First-principles data

formula; space group; functional; shear modulus [GPa]; Young's modulus [GPa]
Ga₂Ca₂GeO₇; P2₁, no. 4; r²SCAN; 35; 92
Pt₅Mg; Cmmm, no. 65; r²SCAN; 87; 231
Ag16Cu8RhO4(PO4)7; P1; r²SCAN; 20; 54
Tl₅Th₃; Cmcm, no. 63; r²SCAN; 30; 79